DFT results

## Cd2ZnI6 (P-3m1)
PET-OMAD-S+D3(BJ) (machine-learned potential) results
remark: without LO-TO splitting
ω_max(Γ): 169 1/cm

## CoAgAl2 (P4/mmm), treated as non-magnetic
PBEsol results
electronic DOS in a window of about ±0.4 eV centered on the Fermi energy: 0.487 states/eV per atom
E − E(FM start): 25.30 meV per Co atom

## HfZrTi2Te8 (P2/m)
SCAN results
calculated energy gap: 0.00 eV

## Li2TaNbO6 (R3), +4.5% shear strain between [1-100] and [11-20]
HSE06 results
calculated energy gap: 4.91 eV